We ran DFT (r2SCAN) on manganese iron germanide (MnFeGe) (P3̄m1, #164) and found that its net magnetic moment μ is 0.6 Bohr magnetons per atom.
When the Ir-Sn compound Ir₇Sn₆ (P6̄2m, #189) is calculated with DFT-PBE, the net magnetic moment μ is 0.0 Bohr magnetons per atom.
When LaYOs4P4 (Cmmm) is calculated with DFT (r2SCAN), the net magnetic moment μ is 0.0 Bohr magnetons per atom.
We ran DFT (r2SCAN) on actinium bismuth arsenide (Ac₃Bi₂As) (P3̄m1, #164) and found that its net magnetic moment μ is 0.0 Bohr magnetons per atom.
When iron rhenium oxide (FeRe₃O₁₂) (I4₁32, #214) is calculated with r²SCAN+U (remark: the magnetic order is undecided), the net magnetic moment μ is 0.0 Bohr magnetons per atom.
When LuPtIn (Pnma) is calculated with DFT (r2SCAN), the net magnetic moment μ is 0.0 Bohr magnetons per atom.
When AgBaTeCl (P4/nmm, #129) is calculated with r²SCAN+rVV10, the net magnetic moment μ is 0.0 Bohr magnetons per atom.
We ran DFT-PBE on KLuHf2O6 (P21/m) and found that its net magnetic moment μ is 0.0 Bohr magnetons per atom.
We ran DFT (r2SCAN) on Na2GaH5 (I-42d) and found that its net magnetic moment μ is 0.0 Bohr magnetons per atom.
We ran DFT (r2SCAN) on TbGa2 (P6/mmm) (remark: 4f moments left out) and found that its net magnetic moment μ is 0.0 Bohr magnetons per atom.
When cadmium phosphorus triselenide (R3̄, #148) is calculated with DFT (r2SCAN), the net magnetic moment μ is 0.0 Bohr magnetons per atom.
When Ba2CrRuO6 (P-6m2) is calculated with r²SCAN+U, the net magnetic moment μ is 0.0 Bohr magnetons per atom.
We ran DFT-PBE on sodium tin oxide (Na₄SnO₃) (Cc, #9) and found that its net magnetic moment μ is 0.0 Bohr magnetons per atom.
We ran r²SCAN+rVV10 on hafnium iridium iodide (Hf₂IrI₂) (R3̄m, #166) and found that its net magnetic moment μ is 0.0 Bohr magnetons per atom.
When titanium tin hydride (Ti₇SnH₂) (Fm3̄m, #225) is calculated with DFT (r2SCAN), the net magnetic moment μ is 0.0 Bohr magnetons per atom.
We ran r²SCAN+D4 on LuMoO₇I (P3, #143) and found that its net magnetic moment μ is 0.0 Bohr magnetons per atom.
We ran DFT (r2SCAN) on nickel iron chromium sulfide (NiFeCr₄S₈) (P2/m, #10) and found that its net magnetic moment μ is 0.0 Bohr magnetons per atom.
When the Ti-Nb-Ni compound TiNb₂Ni₉ (I4/mmm, #139) is calculated with DFT (r2SCAN), the net magnetic moment μ is 0.0 Bohr magnetons per atom.
When strontium nickel oxide (Sr₃Ni₂O₆) (I4/mmm, #139) is calculated with r²SCAN+U (remark: the magnetic order is undecided), the net magnetic moment μ is 0.0 Bohr magnetons per atom.
When Fe₂CoO₂F₄ (P2₁/c, #14) is calculated with r²SCAN+U, the net magnetic moment μ is 0.0 Bohr magnetons per atom.
We ran DFT (r2SCAN) on Eu₂CN₂F₂ (I4/mmm, #139) (remark: the magnetic order is undecided) and found that its net magnetic moment μ is 2.0 Bohr magnetons per atom.
We ran DFT-PBE on barium iron uranium oxide (Ba₂FeUO₆) (Fm3̄m, #225) and found that its net magnetic moment μ is 0.5 Bohr magnetons per atom.
When europium platinum silicide (EuPtSi) (P2₁3, #198) is calculated with DFT-PBE, the net magnetic moment μ is 2.3 Bohr magnetons per atom.
When the Gd-Fe-Al compound Gd₃FeAl₅ (P3̄m1, #164) is calculated with DFT (r2SCAN), the net magnetic moment μ is 2.3 Bohr magnetons per atom.